At the PBEsol+SOC level, orthorhombic Al3V2Zn3 [C222, #21] (remark: doubtful: the cell and its end members may not have kept one structure) shows a ΔH_mix relative to VAl3 (I4/mmm) and VZn3 (I4/mmm) of -2.370 meV per atom.